compound; space group; case; method; remark; result; lab value
SrLaRu2Ge2; P4mm, #99; shear strain of +4.5% between the [100] and [001] directions; r2SCAN+SOC; -; near-Fermi-level density of states (DOS, window half-width ≈ 0.2 eV) 0.688 states/eV per atom; -
WZrS4; Cmm2; -; r2SCAN+D3(BJ); -; near-Fermi-level density of states (DOS, window half-width ≈ 0.2 eV) 0.475 states/eV per atom; -
BeCd4Se3Te2; Imm2, #44; -; PBEsol; -; hole effective mass (harmonic mean over directions) 0.165 m0; -
MnFe4Pt3Ni4; Pmmm, #47; -; r2SCAN; -; E_form -0.26 eV per atom; -
Ni3Au2Zn3; P-4m2, #115; -; r2SCAN; -; volume per atom 13.2 Å^3/atom; -
ZrPdCuIn; F-43m, #216; -; PET-OMat-S (machine-learned potential); -; "polycrystalline shear modulus in the Voigt-Reuss-Hill approximation 37.84 GPa; Young's modulus (Voigt–Reuss–Hill average) 103.2 GPa; C11 149.4 GPa; C12 115.5 GPa; C44 64.26 GPa; Poisson's ratio (Hill) 0.364"; -
MnFe3PtNi3; Cm, #8; -; HSE06; not the ground state; magnetic moment per atom 2.01 Bohr magnetons per atom; -
polar orthorhombic HfO2; Pca21, #29; -; RS-DDH; -; calculated band gap 6.35 eV; HfO2 (phase not stated): band gap 5.68 eV (approximate value)
Mg2ZrTiO6; R3, #146; (11-20)-plane biaxial strain: -2.4%; rigid-ion Morse (force field); -; volume per atom 10.7 Å^3/atom; -
Hg6S2SeTe3; P3m1, #156; -; OFR2; doubtful: it includes the strain energy of another functional's geometry; E_form -0.16 eV per atom; -
IrRu7; Fm-3m, #225; -; revTPSS; -; near-Fermi-level density of states (DOS, window half-width ≈ 0.2 eV) 0.992 states/eV per atom; -
Ag3Sn2; C2/m, #12; -; r2SCAN+SOC; -; near-Fermi-level density of states (DOS, window half-width ≈ 0.2 eV) 0.318 states/eV per atom; -
Mg2Mo4NiRh5; I4/mmm, #139; -; PBEsol; -; volume per atom 14.2 Å^3/atom; -
SrSnF6; R-3; -; r2SCAN; -; E_form -3.32 eV per atom; -
Cs3AlF6; I4/m, #87; -; HSE06; -; E_form -3.26 eV per atom; -
NbW2Mo8; C2/m, #12; (010)-plane biaxial strain: -0.8%; SevenNet-0 (machine-learned potential); -; "strain energy 1.389 meV/atom; average in-plane stress (σxx + σyy)/2 (tensile > 0) -1.722 GPa"; -